Crystal, Symmetry, Case, Theory, Remark, Result
Hf2Zr2MnFe3, "P4mm, tetragonal", periodic 2/2 multilayer, HISS, doubtful: the cell isn't fully relaxed, density of states N(E) averaged over approximately E_F ± 0.4 eV 0.249 states/eV per atom; degree of spin polarisation around E_F -11.15 %; maximum site-projected spin moment 2.468 μ_B
HfZrTi2Ge2, "P21/m, monoclinic", periodic 2/2 multilayer, DFT (PBEsol), -, density of states N(E) averaged over approximately E_F ± 0.4 eV 0.795 states/eV per atom
BaTaO3, "Pm-3m, cubic", -, HSE03, -, density of states N(E) averaged over approximately E_F ± 0.4 eV 0.212 states/eV per atom
BaSrFeRuO6, "F-43m, cubic", periodic 1/1 multilayer, OFR2, not the ground state, density of states N(E) averaged over approximately E_F ± 0.4 eV 0.641 states/eV per atom; degree of spin polarisation around E_F 22.15 %; maximum site-projected spin moment 3.813 μ_B
MgLa2CN, "Cmmm, orthorhombic", periodic 1/1 multilayer, HSE06 hybrid DFT, -, density of states N(E) averaged over approximately E_F ± 0.4 eV 0.337 states/eV per atom
hcp Ta, -, -, DFT (PBEsol), -, density of states N(E) averaged over approximately E_F ± 0.4 eV 1.283 states/eV per atom
Ti2Nb2C3, "C2/m, monoclinic", -, MVS, -, density of states N(E) averaged over approximately E_F ± 0.4 eV 0.382 states/eV per atom
YAgSi, "P63/mmc, hexagonal", -, DFT-LDA, -, density of states N(E) averaged over approximately E_F ± 0.4 eV 0.422 states/eV per atom
Ru4SiGe, Pmc21, 1 + 1 superlattice, r2SCAN meta-GGA, -, density of states N(E) averaged over approximately E_F ± 0.4 eV 0.790 states/eV per atom
VMo2Si3C6, "P3m1, trigonal", -, DFT-LDA, -, density of states N(E) averaged over approximately E_F ± 0.4 eV 0.463 states/eV per atom
Ca2Cu3Ga, R-3m, -, OFR2, -, density of states N(E) averaged over approximately E_F ± 0.4 eV 0.490 states/eV per atom
Nb5V5Pd2, Pmmm, 1 + 1 superlattice, DFT-LDA, -, density of states N(E) averaged over approximately E_F ± 0.4 eV 1.188 states/eV per atom
ZrPdGa, "P63/mmc, hexagonal", -, DFT-LDA, -, density of states N(E) averaged over approximately E_F ± 0.4 eV 0.515 states/eV per atom
Ta2V2GeSi, "P4mm, tetragonal", -, DFT-LDA, -, density of states N(E) averaged over approximately E_F ± 0.4 eV 0.587 states/eV per atom
CdZn2BiSb, P-3m1, 2 + 2 superlattice, rSCAN, -, density of states N(E) averaged over approximately E_F ± 0.4 eV 0.288 states/eV per atom
TaV5, "P-3m1, trigonal", -, HSE06 hybrid DFT, -, density of states N(E) averaged over approximately E_F ± 0.4 eV 1.199 states/eV per atom
Ni2BC, "C2/m, monoclinic", periodic 2/2 multilayer, r2SCAN meta-GGA, -, density of states N(E) averaged over approximately E_F ± 0.4 eV 0.439 states/eV per atom; polycrystalline shear modulus in the Voigt-Reuss-Hill approximation 76.52 GPa; aggregate Young's modulus Y (VRH) 206.8 GPa; Poisson's ratio from the Hill-averaged bulk and shear moduli 0.352; longitudinal sound velocity v_l (polycrystalline) 6.822 km/s; shear sound speed (polycrystalline) 3.263 km/s
ScNiGa, "Imma, orthorhombic", -, DFT-LDA, -, density of states N(E) averaged over approximately E_F ± 0.4 eV 0.776 states/eV per atom
LaScAl4, "F-43m, cubic", periodic 1/1 multilayer, WC, -, density of states N(E) averaged over approximately E_F ± 0.4 eV 0.623 states/eV per atom
CoNiSi2, "P21/m, monoclinic", periodic 2/2 multilayer, PBEsol+SOC, -, density of states N(E) averaged over approximately E_F ± 0.4 eV 0.414 states/eV per atom; maximum site-projected spin moment 0.308 μ_B; maximum magnitude of the site-projected orbital moment 0.004 μ_B
CdHgSeS, R3m, 1 + 1 superlattice, HSE12s+SOC, -, density of states N(E) averaged over approximately E_F ± 0.4 eV 0.257 states/eV per atom
ordered Hf0.5Ti0.5Pd3, "P4/mmm, tetragonal", periodic 2/2 multilayer, DFT (PBEsol), -, density of states N(E) averaged over approximately E_F ± 0.4 eV 0.663 states/eV per atom
SrInBi2, "P4/mmm, tetragonal", -, DFT-LDA, -, density of states N(E) averaged over approximately E_F ± 0.4 eV 0.435 states/eV per atom
Mo3MnSn2C2, P3m1, -, r2SCAN meta-GGA, -, density of states N(E) averaged over approximately E_F ± 0.4 eV 0.623 states/eV per atom; degree of spin polarisation around E_F -15.78 %; maximum site-projected spin moment 1.980 μ_B
TiTaRuCo3, "R3m, rhombohedral", -, BEEF-vdW, -, density of states N(E) averaged over approximately E_F ± 0.4 eV 1.421 states/eV per atom
Ru2BC, "P-6m2, hexagonal", periodic 4/4 multilayer, DFT (PBEsol), -, density of states N(E) averaged over approximately E_F ± 0.4 eV 0.386 states/eV per atom
Ag8InSbBi2, "P-4m2, tetragonal", periodic 2/2 multilayer, AM05, -, density of states N(E) averaged over approximately E_F ± 0.4 eV 0.326 states/eV per atom
Sc2Ir4SnGe, "P4/nmm, tetragonal", periodic 2/2 multilayer, DFT-LDA, "doubtful: the k-mesh, or the interpolation on it, may be too coarse", density of states N(E) averaged over approximately E_F ± 0.4 eV 0.201 states/eV per atom
CaFeRuNi3, "P6/mmm, hexagonal", periodic 1/1 multilayer, OFR2, -, density of states N(E) averaged over approximately E_F ± 0.4 eV 1.070 states/eV per atom; degree of spin polarisation around E_F -33.41 %; maximum site-projected spin moment 2.860 μ_B
NaLiTi2S4, "P2/m, monoclinic", periodic 1/1 multilayer, DFT-LDA, -, density of states N(E) averaged over approximately E_F ± 0.4 eV 0.539 states/eV per atom
La2Pd2Ga4SiGe, "Pmm2, orthorhombic", periodic 1/1 multilayer, PBEsol+SOC, -, density of states N(E) averaged over approximately E_F ± 0.4 eV 0.285 states/eV per atom
TiPd2Al, "P63/mmc, hexagonal", -, r2SCAN meta-GGA, -, density of states N(E) averaged over approximately E_F ± 0.4 eV 0.616 states/eV per atom